First-principles data

crystal	space group	case	measured	functional	remark	result
Y5AsTe4	I4/mmm	-	-	r2SCAN+rVV10	-	formation enthalpy -1.63 eV/atom
CoIn24Si23O72	P312	-	-	r²SCAN	-	V/N 13.4 Å^3/atom
Hf3Co2Zn3	P-62m	-	-	r²SCAN	-	formation enthalpy -0.27 eV/atom
Cu2RhO5	C2/c	(10-1) slab	-	r²SCAN	-	γ_surf 0.94 J m⁻²
CaAl2Si2-type BaMg2As2	P-3m1	-	-	HSE06	-	calculated smallest direct gap 2.21 eV; calculated electronic band gap Eg with SOC included 1.57 eV
Sc3Si2	P4/mbm	-	-	r2SCAN+rVV10	-	V/N 19.3 Å^3/atom
Ta2Pt3S8	Pbam	-	-	r2SCAN+rVV10	-	density 7.76 g/cm^3; energy relative to competing phases -17 meV per atom; E_coh 5.45 eV/atom
CsThSe2	P6_3/mmc	-	-	r2SCAN+rVV10	-	formation enthalpy -1.78 eV/atom
anhydrite (CaSO4)	Cmcm	-	formation enthalpy = -1434.1 kJ/mol (orthorhombic, 298 K)	r²SCAN	-	formation enthalpy -2.39 eV/atom
MgZr2Cu	P4/mmm	(001) surface	-	r²SCAN	-	γ_surf 1.18 J m⁻²
hexagonal Tb(OH)3	-	-	-	r²SCAN	-	G 35 GPa; modulus of elasticity in tension 92 GPa
FeCd11As24	C222	-	-	r2SCAN+rVV10	-	G 22 GPa; modulus of elasticity in tension 57 GPa
Sb2Te3	P-3m1	-	Sb2Te3 (tetradymite, R-3m): band gap = 0.3 eV (298 K)	r2SCAN+rVV10	without spin-orbit coupling	calculated E_gap 0.36 eV
3R-Nb2CS2	-	-	Nb2CS2 (MXene): band gap = 0 eV (a metal, no gap)	r2SCAN+D4	-	calculated E_gap 0.00 eV
Ca3Au2Bi2	Immm	(110) slab	-	r²SCAN	-	γ_surf 0.44 J m⁻²
Ag8In7RhTe8Se8	C2	(10-1) surface	-	r2SCAN+rVV10	-	γ_surf 0.43 J m⁻²